Simulation summary

| Compound | Case | Functional | Remark | Energy of the transition state less that on the clean surface, both relative to the gas [eV] |
|---|---|---|---|---|
| reaction Ru(Me-amd)2(CO)2* → Ru(Me-amd)2(CO)* + CO* on Ru(0001) precovered with 10.1 H per nm² | 1.59 nm² cell, Me-amd: N,N'-dimethylacetamidinate | rev-vdW-DF2 | this method missed its lab check on clean surfaces' barriers; the search may have missed a lower arrangement of the layer; it binds differently on the clean surface | 0.52 |
| MoOCl₄* dissociation to MoOCl₃* + Cl* on O/Mo(110) with 5.3 O atoms/nm² | in-plane cell area 1.12 nm² | optB88-vdW//rev-vdW-DF2 | the same calculation in rev-vdW-DF2 missed its lab check on clean surfaces' barriers; the layer rearranges into a higher form than its reference, and a lower one may exist; the clean surface's value is doubtful | 1.17 |